First-principles data

Crystal	Space group	Theory	Result
strontium zinc oxide SrZn15O16	Cm, no. 8	B3LYP	magnetization M 0.00 μB per atom
(12-32)-oriented rhombohedral LaFeO3 surface	-	r²SCAN+U	surface energy per unit area 1.25 J m-2
cesium copper selenide CsCuSe4	P2_12_12_1, no. 19	DD-r²SCANH with spin-orbit coupling	minimum direct energy gap less the fundamental gap with the dielectric-dependent hybrid DD-r²SCANH 0.03 eV
lanthanum iron gallium oxide La2FeGaO6	P2_1/c, no. 14	r²SCAN	E_f -2.86 eV/atom
La2H4Se	P-3m1, no. 164	r²SCAN	atomic volume 15.2 Å^3/atom
MgSnAsP	Cc, no. 9	G0W0 with spin-orbit coupling	calculated energy gap 1.78 eV
Y-V-Sn compound YV6Sn6	P6/mmm, no. 191	r²SCAN	modulus of rigidity 88 GPa; Young modulus 216 GPa
(401)-oriented monoclinic Gd2O3 surface	-	r²SCAN	surface energy per unit area 0.99 J m-2
rubidium thulium bromide RbTmBr4	C2/c, no. 15	r²SCAN+rVV10	E_f -2.07 eV/atom
Y2Mg2Os	I4/mmm	r²SCAN+rVV10	atomic volume 23.7 Å^3/atom
LiTiSi2O6 pyroxene	-	r²SCAN	K0 120 GPa
chalcopyrite BeSiAs2	I-42d, no. 122	r²SCAN+rVV10	K0 86 GPa
magnesium zinc telluride MgZn2Te3	Cc, no. 9	derived from HSE06, and from the study of doping limits (r²SCAN, against HSE06's band edges)	energy difference between the n-type and p-type doping limits 2.37 eV
palladium antimonide Pd2Sb	Cmc2_1, no. 36	r²SCAN	K0 138 GPa
barium magnesium tantalum oxide Ba7MgTa32O88	P312, no. 149	r²SCAN	atomic volume 13.3 Å^3/atom
cesium selenide Cs2Se2	Pbam, no. 55	r²SCAN+rVV10	K0 18 GPa